First-principles data

Sr2AlGeP [P21/m], As substituting for Ge, 1 in 8; r²SCAN; lattice parameter a: 7.534 Å; cell parameter along the b axis: 4.247 Å; c lattice constant: 9.412 Å; average bond length at the dopant site (2 nearest neighbors): 2.535 Å; ΔV_atom/V_atom: -0.190 %
Tl3SeF [P21/m], (010) surface, 6.3 Å film; AM05 (remark: doubtful: it includes the strain energy of another functional's geometry); surface energy per unit area: 0.18 J/m2
YPd2Ga, (100)-cut slab, about 7 Å thick, with Al for the outermost Ga; BEEF-vdW; density of states within about 0.2 eV of the Fermi energy: 0.659 states/eV per atom
Sb2S3 [P21/m, no. 11], two-dimensional crystal, 1 layer; rVV10; electron band mass: 0.17 mₑ
CsO4Br [I41/amd, no. 141], (001)-oriented surface, 7.4 Å film; HSE12s; calculated lowest direct bandgap: 6.483 eV
Cu2InAlS4 [I-42m, no. 121]; PET-MAD-S 1.6 (machine-learned potential); volume per atom: 19.7 Å³ per atom
Pd6Al5 [Immm, no. 71], (001)-oriented surface, 12.9 Å film; HISS; calculated band gap E_g: 0.00 eV
Ba7GaBi2O2 [I4/mmm, no. 139], (001)-oriented surface, 14.4 Å film; optPBE-vdW; density of states within about 0.2 eV of the Fermi energy: 0.609 states/eV per atom
Ba4SeTe3 [Cmmm, no. 65]; AM05; formation energy from the elements: -1.96 eV atom⁻¹
Pd3Ni [I4/mmm, no. 139], (100)-oriented surface, 3.8 Å film; MS1 (remark: doubtful: it includes the strain energy of another functional's geometry); surface energy per unit area: 1.75 J/m2
HfRhPdSn [F-43m, no. 216]; r²SCAN+rVV10+SOC; density of states within about 0.4 eV of the Fermi energy: 0.536 states/eV per atom
Li2SiO3 [Cmc21], (110) surface, 9.3 Å film; SevenNet-0 (machine-learned potential); surface energy per unit area: 0.92 J/m2
SnPb [I-4m2]; MS2; volume per atom: 28.9 Å³ per atom
Ti2Au2AlGa3 [Fmmm]; MS0; density of states within about 0.4 eV of the Fermi energy: 0.458 states/eV per atom
HfSnS3Se [Imm2, no. 44], S-site Br (Br_S) (site 1 of 3), 1 in 12; r²SCAN; lattice parameter a: 7.389 Å; cell parameter along the b axis: 7.485 Å; c lattice constant: 10.88 Å; average bond length at the dopant site (3 nearest neighbors): 2.901 Å; ΔV_atom/V_atom: 2.294 %
LaCu2Ga3 [P6/mmm, no. 191], Ga-site Pb (Pb_Ga), 1 in 18; vdW-DF3-opt1; density of states within about 0.4 eV of the Fermi energy: 0.346 states/eV per atom